orthorhombic Ca5Sb2Te2 in Cmce, no. 64; hybrid DFT (HSE06); net spin moment: 0.0 Bohr magnetons per atom
orthorhombic La3AlC3 in Pmma, no. 51; DFT (r2SCAN); net spin moment: 0.0 Bohr magnetons per atom
AgGeSiAs3 in Cm; hybrid DFT (HSE06); net spin moment: 0.0 Bohr magnetons per atom
tetragonal CsCeCuTe4 in P4/nmm, no. 129; r2SCAN+rVV10; net spin moment: 0.0 Bohr magnetons per atom
Pb2WO5 in C2/m; hybrid DFT (HSE06); net spin moment: 0.0 Bohr magnetons per atom
SrMg2Bi2 in P-3m1; r2SCANh; net spin moment: 0.0 Bohr magnetons per atom
orthorhombic HfFeSi2 in Immm, no. 71; DFT (r2SCAN) (remark: the magnetic order is undecided); net spin moment: 0.0 Bohr magnetons per atom
tetragonal DyFe4Al8 in I4/mmm, no. 139; DFT (r2SCAN) (remark: 4f moments left out); net spin moment: 0.5 Bohr magnetons per atom
hexagonal Zr4Ga3C6 in P63/mmc, no. 194; DFT (r2SCAN); net spin moment: 0.0 Bohr magnetons per atom
rhombohedral Ni2GaSbO6 in R3, no. 146; DFT (r2SCAN); net spin moment: 0.0 Bohr magnetons per atom
hexagonal Sc10As3Se3 in P-62m, no. 189; DFT (r2SCAN); net spin moment: 0.0 Bohr magnetons per atom
orthorhombic RbPd4As2 in Cmmm, no. 65; DFT (r2SCAN); net spin moment: 0.0 Bohr magnetons per atom
hexagonal PrPdSb in P63/mmc, no. 194; DFT (r2SCAN) (remark: 4f moments left out); net spin moment: 0.0 Bohr magnetons per atom
Mo2Si in I4/mcm; DFT (PBEsol); net spin moment: 0.0 Bohr magnetons per atom
cubic CuAlCr4S8 in F-43m, no. 216; DFT (r2SCAN); net spin moment: 0.0 Bohr magnetons per atom
orthorhombic BaSm2Te4 in Pnma, no. 62; r2SCAN+rVV10 (remark: 4f moments left out); net spin moment: 0.0 Bohr magnetons per atom